DFT results

* γ-BaAlF5 (P21): r²SCAN (remark: signs depend on the cell's orientation) ionic part of the EO coefficient r12 1.72 pm/V, ionic part of the EO coefficient r61 1.29 pm/V, ionic part of the EO coefficient r32 -0.76 pm/V, ionic part of the EO coefficient r22 0.02 pm/V, ionic part of the EO coefficient r43 0.25 pm/V, ionic part of the EO coefficient r63 0.09 pm/V
* gallium aluminum sulfide GaAlS3 (Cc, monoclinic): r²SCAN (remark: signs depend on the cell's orientation) ionic part of the EO coefficient r33 -0.82 pm/V, ionic part of the EO coefficient r13 0.53 pm/V, ionic part of the EO coefficient r42 0.45 pm/V, ionic part of the EO coefficient r23 0.32 pm/V, ionic part of the EO coefficient r51 0.08 pm/V, ionic part of the EO coefficient r11 -0.28 pm/V
* Ag4HfTe4 (I-42m): r²SCAN and r²SCAN+rVV10 (remark: signs depend on the cell's orientation) ionic part of the EO coefficient r41 1.62 pm/V, ionic part of the EO coefficient r63 1.17 pm/V
* Li3SbS3 (lithium thioantimonite) (Pna2_1, orthorhombic): r²SCAN (remark: signs depend on the cell's orientation) ionic part of the EO coefficient r33 -1.45 pm/V, ionic part of the EO coefficient r42 -0.35 pm/V, ionic part of the EO coefficient r13 0.44 pm/V, ionic part of the EO coefficient r23 -0.10 pm/V, ionic part of the EO coefficient r51 0.31 pm/V